Simulation summary

* palladium cluster (n = 3) on a bare ZrN(100) substrate, lowest form found, unreacted with the surface: r2SCAN+rVV10 (remark: this method missed its lab check; this method wrongly makes the bulk metal magnetic; the flat form isn't level) energy per atom relative to the bulk metal 0.66 eV